Ba2NiIr in R3m, rhombohedral was studied in r²SCAN+rVV10, where its total ms (with SOC) equals 0.68 μB per formula unit.